DFT results

## amorphous Si79Zr21 oxide
r2SCAN+rVV10 results
remark: a learned potential made the glass
gravimetric density: 2.739 g/cm3
Young's modulus: 69.1 GPa
average cation coordination: 4.29
mean bond length: 1.730 Å
energy of formation from the elements: -3.09 eV atom⁻¹

## non-crystalline Ge19Te81
r2SCAN+rVV10 results
remark: a learned potential made the glass
gravimetric density: 5.497 g/cm3
Young's modulus: 18.5 GPa
mean coordination number ⟨r⟩: 2.52
mean bond length: 2.728 Å
energy of formation from the elements: 0.0871 eV atom⁻¹

## non-crystalline Si0.69La0.24Ca0.07O1.81
r2SCAN+rVV10 results
remark: a learned potential made the glass
gravimetric density: 3.526 g/cm3
Young's modulus: 71.5 GPa
average cation coordination: 4.89
mean bond length: 2.001 Å
energy of formation from the elements: -3.20 eV atom⁻¹

## a-Co37Fe30Ni13Y20
r²SCAN results
remark: a learned potential made the glass
gravimetric density: 7.106 g/cm3
mean bond length: 2.736 Å
energy of formation from the elements: -0.00565 eV atom⁻¹

## non-crystalline Sn0.5Ge0.28W0.17Al0.05O2.145
r2SCAN+rVV10 results
remark: a learned potential made the glass
gravimetric density: 5.741 g/cm3
Young's modulus: 86.7 GPa
average cation coordination: 5.18
mean bond length: 1.944 Å
energy of formation from the elements: -1.86 eV atom⁻¹

## non-crystalline La0.5Ta0.38Pb0.12O1.82
r2SCAN+rVV10 results
remark: a learned potential made the glass
gravimetric density: 7.248 g/cm3
Young's modulus: 79.3 GPa
average cation coordination: 6.40
mean bond length: 2.324 Å
energy of formation from the elements: -3.30 eV atom⁻¹

## amorphous Ge17Ag10S73
r2SCAN+rVV10 results
remark: a learned potential made the glass
gravimetric density: 3.165 g/cm3
Young's modulus: 21.3 GPa
mean coordination number ⟨r⟩: 2.78
mean bond length: 2.297 Å
energy of formation from the elements: -0.101 eV atom⁻¹

## amorphous Cu64La25Ni11
r²SCAN results
remark: a learned potential made the glass
gravimetric density: 7.644 g/cm3
mean bond length: 2.862 Å
energy of formation from the elements: -0.102 eV atom⁻¹

## amorphous La50Zr50 oxynitride with 44% N
r2SCAN+rVV10 results
remark: a learned potential made the glass
gravimetric density: 5.807 g/cm3
Young's modulus: 89.6 GPa
average cation coordination: 5.80
mean bond length: 2.336 Å
energy of formation from the elements: -2.72 eV atom⁻¹

## non-crystalline Hf0.51Al0.34Ti0.15O1.83
r2SCAN+rVV10 results
remark: a learned potential made the glass
gravimetric density: 7.010 g/cm3
Young's modulus: 149 GPa
average cation coordination: 5.82
mean bond length: 2.011 Å
energy of formation from the elements: -3.51 eV atom⁻¹

## a-Co28Fe52Zr20
r²SCAN results
remark: a learned potential made the glass
gravimetric density: 7.711 g/cm3
mean coordination number ⟨r⟩: 12.6
mean bond length: 2.701 Å
energy of formation from the elements: 0.000185 eV atom⁻¹

## non-crystalline As19Sb42Se39
r2SCAN+rVV10 results
remark: a learned potential made the glass
gravimetric density: 5.368 g/cm3
Young's modulus: 24.5 GPa
mean coordination number ⟨r⟩: 2.70
mean bond length: 2.661 Å
energy of formation from the elements: -0.0615 eV atom⁻¹

## non-crystalline Ge22S25Se25Te28
r2SCAN+rVV10 results
remark: a learned potential made the glass
gravimetric density: 4.178 g/cm3
Young's modulus: 14.8 GPa
mean coordination number ⟨r⟩: 2.47
mean bond length: 2.416 Å
energy of formation from the elements: -0.124 eV atom⁻¹

## non-crystalline Si0.59B0.41OxNy (N/(N+O) = 0.06)
r2SCAN+rVV10 results
remark: a learned potential made the glass
gravimetric density: 2.123 g/cm3
Young's modulus: 53.7 GPa
average cation coordination: 3.58
mean bond length: 1.541 Å
energy of formation from the elements: -2.68 eV atom⁻¹

## non-crystalline As19Ge36Se38.7Te6.3
a learned potential results
specific mass: 4.628 g/cm3
number density: 35.28 atoms/nm³
average coordination: 2.935

## non-crystalline La0.5Zr0.36Ti0.14O1.75
r2SCAN+rVV10 results
remark: a learned potential made the glass
gravimetric density: 5.810 g/cm3
Young's modulus: 110 GPa
average cation coordination: 6.62
mean bond length: 2.308 Å
energy of formation from the elements: -3.70 eV atom⁻¹

## a-B23Co53Ni24
r²SCAN results
remark: a learned potential made the glass
gravimetric density: 8.286 g/cm3
mean coordination number ⟨r⟩: 12.1
mean bond length: 2.381 Å
energy of formation from the elements: 0.0115 eV atom⁻¹

## non-crystalline Ge5Se15Te80
r2SCAN+rVV10 results
remark: a learned potential made the glass
gravimetric density: 5.511 g/cm3
Young's modulus: 18.7 GPa
mean coordination number ⟨r⟩: 2.30
mean bond length: 2.744 Å
energy of formation from the elements: 0.0863 eV atom⁻¹

## non-crystalline As22Ge43Sb5Se30
r2SCAN+rVV10 results
remark: a learned potential made the glass
gravimetric density: 4.961 g/cm3
Young's modulus: 39.4 GPa
mean coordination number ⟨r⟩: 3.18
mean bond length: 2.491 Å
energy of formation from the elements: -0.0192 eV atom⁻¹

## amorphous Si56K30Na14 oxide
r2SCAN+rVV10 results
remark: a learned potential made the glass
gravimetric density: 2.338 g/cm3
Young's modulus: 44.0 GPa
average cation coordination: 4.90
mean bond length: 2.229 Å
energy of formation from the elements: -2.75 eV atom⁻¹

## amorphous Si69B18Zr13 oxynitride with 58% N
r2SCAN+rVV10 results
remark: a learned potential made the glass
gravimetric density: 3.043 g/cm3
Young's modulus: 139 GPa
average cation coordination: 4.04
mean bond length: 1.755 Å
energy of formation from the elements: -1.80 eV atom⁻¹

## non-crystalline Si0.62Al0.25P0.13O1.94
r2SCAN+rVV10 results
remark: a learned potential made the glass
gravimetric density: 2.322 g/cm3
Young's modulus: 68.5 GPa
average cation coordination: 4.02
mean bond length: 1.642 Å
energy of formation from the elements: -2.92 eV atom⁻¹

## non-crystalline Zn0.71W0.18In0.11O1.415
r2SCAN+rVV10 results
remark: a learned potential made the glass
gravimetric density: 6.285 g/cm3
Young's modulus: 85.9 GPa
average cation coordination: 4.63
mean bond length: 1.985 Å
energy of formation from the elements: -1.80 eV atom⁻¹

## amorphous Ti75Ba25 oxide
r2SCAN+rVV10 results
remark: a learned potential made the glass
gravimetric density: 4.395 g/cm3
Young's modulus: 88.4 GPa
average cation coordination: 6.24
mean bond length: 2.242 Å
energy of formation from the elements: -3.37 eV atom⁻¹

## non-crystalline Zn0.54Ga0.21W0.2Sn0.05O1.555
r2SCAN+rVV10 results
remark: a learned potential made the glass
gravimetric density: 5.786 g/cm3
Young's modulus: 69.8 GPa
average cation coordination: 4.56
mean bond length: 1.934 Å
energy of formation from the elements: -1.87 eV atom⁻¹

## non-crystalline Si0.69La0.21Al0.1O1.845
r2SCAN+rVV10 results
remark: a learned potential made the glass
gravimetric density: 3.390 g/cm3
Young's modulus: 72.4 GPa
average cation coordination: 4.60
mean bond length: 1.916 Å
energy of formation from the elements: -3.18 eV atom⁻¹

## a-B33Co55Zr12
r²SCAN results
remark: a learned potential made the glass
gravimetric density: 7.631 g/cm3
mean coordination number ⟨r⟩: 11.6
mean bond length: 2.430 Å
energy of formation from the elements: -0.188 eV atom⁻¹

## non-crystalline As24Ge29Se47
a learned potential results
specific mass: 4.388 g/cm3
number density: 34.70 atoms/nm³
average coordination: 2.837

## amorphous Ta51La38Hf11 oxide
r2SCAN+rVV10 results
remark: a learned potential made the glass
gravimetric density: 7.373 g/cm3
Young's modulus: 83.0 GPa
average cation coordination: 6.42
mean bond length: 2.219 Å
energy of formation from the elements: -3.41 eV atom⁻¹

## amorphous Zr50La40Hf10 oxide
r2SCAN+rVV10 results
remark: a learned potential made the glass
gravimetric density: 6.204 g/cm3
Young's modulus: 109 GPa
average cation coordination: 6.63
mean bond length: 2.281 Å
energy of formation from the elements: -3.72 eV atom⁻¹

## non-crystalline Te0.5Si0.25Se0.25
r2SCAN+rVV10 results
remark: a learned potential made the glass
gravimetric density: 4.361 g/cm3
Young's modulus: 15.4 GPa
mean coordination number ⟨r⟩: 2.53
mean bond length: 2.496 Å
energy of formation from the elements: -0.111 eV atom⁻¹

## Si–K–P–O glass (18.3 at.% Si, 9.5 at.% K, 8.8 at.% P and 63.4 at.% O)
r2SCAN+rVV10 results
remark: a learned potential made the glass
gravimetric density: 2.276 g/cm3
Young's modulus: 34.9 GPa
average cation coordination: 4.70
mean bond length: 2.050 Å
energy of formation from the elements: -2.70 eV atom⁻¹